{"formula": "Cd₆STe₅", "sg": "C222", "xc": "r2SCAN+rVV10", "V/N [Å3/atom]": 32.8}
{"formula": "Fe2CrCSn", "sg": "P4/mmm", "case": "+1.5% uniaxial strain along [001]", "xc": "PET-OMat-S (machine-learned potential)", "lowest optical phonon frequency at Γ (imaginary shown as negative) [cm⁻¹]": 99.36}
{"formula": "AsSCl", "sg": "P21/m", "xc": "RPA@r2SCAN", "heat of formation [eV/atom]": -0.42}
{"formula": "Ti₅S₄", "sg": "I4/m", "xc": "PBEsol", "C33 [GPa]": 206.5, "C44 [GPa]": 75.06, "VRH Poisson's ratio": 0.276, "aggregate compressional wave velocity V_P [km/s]": 6.468, "transverse elastic wave velocity in the polycrystal [km/s]": 3.598, "elastic Debye temperature θ_D [K]": 474.5}
{"formula": "Rb3KTe2", "sg": "P-4m2", "xc": "PBEsol", "C13 [GPa]": 8.71, "C33 [GPa]": 21.65, "C44 [GPa]": 5.46, "VRH Poisson's ratio": 0.304, "aggregate compressional wave velocity V_P [km/s]": 2.578, "transverse elastic wave velocity in the polycrystal [km/s]": 1.367}
{"formula": "ScIn2YN4", "sg": "C2/m", "xc": "PBEsol", "remark": "doubtful", "directionally averaged hole effective mass (harmonic mean) [m₀]": 0.600}
{"formula": "InB₄PSb₃As", "sg": "P1", "xc": "PBEsol", "m_e* [m₀]": 0.28}
{"formula": "YMg₂SbO₆", "sg": "R3", "xc": "r2SCAN", "remark": "without LO-TO splitting", "highest-frequency Γ mode without LO–TO splitting [cm⁻¹]": 699}
{"formula": "TiP-type zirconium monoarsenide", "xc": "LDA (VWN)", "DOS near E_F (about ±0.2 eV) [states/eV per atom]": 0.330}
{"formula": "ordered Mg₀.₂₅Cd₀.₂₅Zn₀.₅S", "sg": "Amm2", "xc": "r2SCAN", "V/N [Å3/atom]": 21.7}
{"formula": "strontium metatantalate (SrTa₂O₆)", "sg": "P3̄1m", "xc": "G0W0+BSE", "binding energy of the first direct exciton [eV]": 1.313, "photon energy of the first optically allowed exciton resonance [eV]": 5.167, "refractive index n at 589 nm with electron-hole interaction": 2.018}
{"formula": "CsRbLi2Te2", "sg": "P4mm", "xc": "HSE06", "V/N [Å3/atom]": 34.2}